HSE06 on r²SCAN geometries predicts that an O atom (bonded to 3 In at 2.07 to 2.09 Å) in amorphous In-Ga mixed oxide with a molar In-to-Ga ratio of 1:1 (quenched sample no. 8, free of defects) (remark: such values missed their lab check; a learned potential made the glass) has an oxygen-17 quadrupolar coupling C_Q of 5.59 MHz.

HSE06 on r²SCAN geometries gives an O atom (bonded to 4 In at 2.14 to 2.43 Å) in In-Ga-Zn oxide (amorphous, 10:1:1 metal atomic ratio) (quenched sample no. 6, free of defects) (remark: such values missed their lab check; a learned potential made the glass; the sign means little, as η is near 1) an oxygen-17 quadrupolar coupling C_Q of -3.28 MHz.

r2SCAN gives an O atom (bonded to 1 In, 1 Ga and 1 Zn; 3.97 Å from the defect) at an O vacancy (charge 0; the missing O was bonded to 1 In and 2 Ga; nearest metals In at 1.3 Å, Ga at 1.8 Å, Ga at 2.4 Å, In at 3.3 Å and Zn at 3.5 Å) in In-Ga-Zn oxide (amorphous, 2:3:1 metal atomic ratio) (remark: such values missed their lab check; a learned potential made the glass) an oxygen-17 quadrupolar coupling C_Q of 5.07 MHz and an asymmetry parameter η of the electric field gradient tensor of 0.12.

r2SCAN predicts that an O atom (bonded to 4 In; 2.75 Å from the defect) at interstitial H (charge -1; as a hydroxyl; nearest metals Zn at 2.2 Å, In at 2.3 Å, In at 2.6 Å, In at 2.8 Å and In at 3.4 Å) in amorphous In-Zn mixed oxide with a molar In-to-Zn ratio of 5:1 (remark: such values missed their lab check; a learned potential made the glass; it may ionize in a larger cell; metals trap two of the electrons, and in HSE06 such forms are almost never as stable as charge +1) has an oxygen-17 quadrupolar coupling C_Q of -2.13 MHz and an asymmetry parameter η of the electric field gradient tensor of 0.64.

r2SCAN predicts that an O atom (bonded to 3 Ga and 1 Zn; 3.68 Å from the defect) at interstitial H (charge +1; as a hydroxyl; nearest metals Ga at 2.5 Å, Ga at 2.6 Å, Ga at 2.6 Å, Ga at 3.1 Å and Ga at 3.2 Å) in amorphous In-Ga-Zn oxide (In:Ga:Zn = 1:4:1) (remark: such values missed their lab check; a learned potential made the glass) has an oxygen-17 quadrupolar coupling C_Q of 3.63 MHz and an asymmetry parameter η of the electric field gradient tensor of 0.78.

HSE06 on r²SCAN geometries predicts that an O atom (bonded to 1 In, 1 Ga and 2 Zn; 2.86 Å from the defect) at an O vacancy (charge +2; the missing O was bonded to 1 In and 2 Ga; nearest metals In at 2.2 Å, Ga at 2.4 Å, Ga at 2.8 Å, Ga at 2.9 Å and Zn at 3.0 Å) in amorphous In-Ga-Zn oxide (In:Ga:Zn = 1:3:2) (remark: such values missed their lab check; a learned potential made the glass) has an oxygen-17 quadrupolar coupling C_Q of -2.48 MHz.

LAK on r²SCAN geometries gives an O atom (bonded to 2 Ga and 2 Zn; 3.86 Å from the defect) at interstitial H (charge +1; as a hydroxyl; nearest metals Zn at 2.3 Å, Zn at 2.4 Å, Zn at 2.6 Å, In at 2.8 Å and Zn at 3.0 Å) in In-Ga-Zn oxide (amorphous, 5:1:3 metal atomic ratio) (remark: such values missed their lab check; a learned potential made the glass) an oxygen-17 quadrupolar coupling C_Q of 1.47 MHz.

r2SCAN gives an O atom (bonded to 2 In and 2 Zn; 3.79 Å from the defect) at an O vacancy holding one H (charge +1; as H on metal; the missing O was bonded to 1 In and 3 Zn; nearest metals Zn at 2.0 Å, Zn at 2.1 Å, In at 2.4 Å, Zn at 2.8 Å and Zn at 3.4 Å) in amorphous In-Zn oxide (In:Zn = 1:3) (remark: such values missed their lab check; a learned potential made the glass) an oxygen-17 quadrupolar coupling C_Q of 1.18 MHz and an asymmetry parameter η of the electric field gradient tensor of 0.16.

LAK on r²SCAN geometries gives an O atom (bonded to 4 In; to 3 In without the defect; 3.01 Å from the defect) at interstitial H (charge -1; as H on metal; nearest metals In at 1.8 Å, In at 1.9 Å, In at 2.8 Å, Ga at 3.1 Å and In at 3.5 Å) in In-Ga-Zn oxide (amorphous, 5:1:6 metal atomic ratio) (remark: such values missed their lab check; a learned potential made the glass; usually not the lowest form at this charge; includes a lasting rearrangement of the glass) an oxygen-17 quadrupolar coupling C_Q of -2.80 MHz.

LAK on r²SCAN geometries gives an O atom (bonded to 1 In, 1 Ga and 1 Zn; 2.62 Å from the defect) at interstitial H (charge +1; as a hydroxyl; nearest metals In at 2.3 Å, In at 2.5 Å, In at 2.6 Å, Zn at 2.7 Å and In at 2.8 Å) in amorphous In-Ga-Zn oxide (In:Ga:Zn = 3:2:1) (remark: such values missed their lab check; a learned potential made the glass) an oxygen-17 quadrupolar coupling C_Q of 4.73 MHz.

HSE06 on r²SCAN geometries predicts that an O atom (bonded to 3 Ga; 3.38 Å from the defect) at an O vacancy holding two H (charge +2; as one H on metal and a hydroxyl; the missing O was bonded to 3 Ga; nearest metals Ga at 1.9 Å, Ga at 2.0 Å, Ga at 2.1 Å, Zn at 3.0 Å and Ga at 3.1 Å) in amorphous Ga-Zn mixed oxide with a molar Ga-to-Zn ratio of 5:1 (remark: such values missed their lab check; a learned potential made the glass) has an oxygen-17 quadrupolar coupling C_Q of 5.76 MHz.

r2SCAN predicts that an O atom (bonded to 3 In at 2.05 to 2.15 Å) (the higher in coupling of 2 such) in amorphous-phase In2O3 (quenched sample no. 7, free of defects) (remark: such values missed their lab check; a learned potential made the glass) has an oxygen-17 quadrupolar coupling C_Q of 5.45 MHz and an asymmetry parameter η of the electric field gradient tensor of 0.83.